With r2SCAN, we obtain for a triclinic YAc$_{8}$Sc$_{7}$O$_{24}$(101) slab (No. 2) a surface energy γ of 1.27 J m-2. With r2SCAN+rVV10, we obtain for monoclinic Rb$_{4}$P$_{2}$S$_{6}$ (No. 14) a density of 2.78 g/cm3, a ΔE vs. competing phases of -27 meV/atom and a cohesion energy of 3.53 eV atom⁻¹. Calculations on orthorhombic NiCrO$_{4}$ (No. 63) with r2SCAN yield a modulus of elasticity in shear of 57 GPa and an E of 140 GPa. Calculations on Ho2Pt (Pnma) with PBEsol yield a V/N of 23.5 Å³/atom. With an optimally tuned hybrid (PBE-based), we obtain for tetragonal SrAgSeF (No. 129) an optimally tuned α$_{SR}$ of 29.5 % and a position variance ⟨r²⟩ − ⟨r⟩² of the tuning Wannier function of 2.43 Å². With r2SCAN, we obtain for an orthorhombic ScNiAl(112) slab (No. 62) (no spin) a work function Φ of 4.06 eV. With r2SCAN, we obtain for a rhombohedral RbBO$_{2}$(0001) slab (No. 167) a surface energy γ of 0.28 J m-2. With r2SCAN, we obtain for the (101) surface of Ta4Pt5Ge5 (I-4) (remark: may be polar) a surface energy γ of 2.00 J m-2. With r2SCAN+rVV10, we obtain for Sc2CI2 (P321) (no spin) a calculated minimum vertical gap between the valence and conduction bands of 0.77 eV. Calculations on Lu2MgHfO6 (P21/c) with HSE06 yield a calculated energy band gap of 6.74 eV. Calculations on orthorhombic YHO (No. 62) with r2SCAN yield a modulus of elasticity in shear of 71 GPa and an E of 180 GPa. With r2SCAN, we obtain for tetragonal TaW$_{4}$Pb (No. 129) a formation energy of 0.12 eV atom⁻¹. With r2SCAN, we obtain for orthorhombic Ac$_{4}$Be$_{3}$O$_{9}$ (No. 19) a bulk modulus B$_{0}$ of 72 GPa. Calculations on monoclinic Zr$_{2}$CuZn$_{2}$Al (No. 12) with r2SCAN yield a calculated energy band gap of 0.00 eV. With HSE06, we obtain for orthorhombic SrTeO$_{4}$ (No. 60) a calculated energy band gap of 4.32 eV. Calculations on a neutral Ga vacancy in NiRh4Ga3 (Pmmm) with r2SCAN yield a change in total cell magnetization due to one vacancy of 0.99 Bohr magnetons. Calculations on a triclinic Sb$_{3}$AsS$_{4}$Br$_{4}$(10$\bar{2}$) slab (No. 1) with r2SCAN+rVV10 yield a surface energy γ of 0.24 J m-2. With r2SCAN, we obtain for Mo2TcGe3Si3 (Pnma) a formation energy of -0.31 eV atom⁻¹. With r2SCAN+rVV10, we obtain for an orthorhombic ordered Ga$_{0.75}$Al$_{0.25}$N(010) slab (No. 36) an E$_{vac}$ − E$_{VBM}$ of 5.94 eV. With r2SCAN+rVV10, we obtain for monoclinic Cs$_{2}$(SH)(SeH) (No. 6) a self-trapping energy of the hole polaron of 0.72 eV and a depth of the in-gap state of the self-trapped hole of 2.30 eV. With r2SCAN, we obtain for trigonal BaCaSiO$_{4}$ (No. 143) an E of 112 GPa. Calculations on tetragonal Zn$_{3}$Al$_{6}$SiP$_{4}$Se$_{8}$ (No. 82) with HSE06 yield a calculated minimum vertical gap between the valence and conduction bands of 2.41 eV and a calculated electronic band gap E$_{g}$ with SOC included of 2.33 eV. With r2SCAN+U, we obtain for orthorhombic FeOF (No. 62) a surface energy weighted by Wulff facet area fractions of 0.82 J m-2, a largest {hkl} Wulff area fraction of 44 % and an elongation of the Wulff shape of 1.06. With TASK, we obtain for cubic CaLaAlSiO$_{6}$ (No. 216) a calculated smallest vertical gap minus fundamental gap at the TASK level of 0.00 eV. Calculations on monoclinic K$_{2}$SrCu$_{2}$Ge$_{2}$Se$_{6}$ (No. 5) with derived from HSE06, and from the study of doping limits (r2SCAN+rVV10, against HSE06's band edges) yield a separation of the n-type and p-type Fermi-level pinning energies of 0.59 eV. With r2SCAN, we obtain for tetragonal Ta$_{4}$Co$_{3}$Au$_{2}$ (No. 139) (remark: the magnetic order is undecided) a net magnetization of 0.57 μB/atom. With PBEsol, at the ground state's structure, we obtain for Li2LaAlO4 (I-42m) a predicted Ce³⁺ 5d level position below the host CBM of 0.69 eV. With LDA, we obtain for monoclinic W$_{35}$C$_{37}$ (No. 8) a bulk modulus B$_{0}$ of 409 GPa. With r2SCAN, we obtain for trigonal RbKHf$_{6}$Ti$_{9}$C$_{12}$O$_{6}$ (No. 149) (face: (1 1 -4)) (remark: with most of the surface rearranged) a surface energy weighted by Wulff facet area fractions of 0.73 J m-2, a largest {hkl} Wulff area fraction of 62 %, a Wulff shape flatness of 3.9, an elongation of the Wulff shape of 1, a sphericity (Wulff construction) of 0.64 and a 5 nm particle formation energy of -1.535 eV atom⁻¹. With r2SCAN+rVV10, we obtain for orthorhombic CdGa$_{2}$SiP$_{4}$ (No. 31) a density of 4.07 g/cm3, a ΔE vs. competing phases of 13 meV/atom and a cohesion energy of 3.69 eV atom⁻¹. With r2SCAN, we obtain for orthorhombic Zn(OH)F (No. 62) a formation energy of -1.82 eV atom⁻¹. With r2SCAN, we obtain for tetragonal MgCu$_{2}$Si$_{2}$ (No. 139) a formation energy of -0.08 eV atom⁻¹.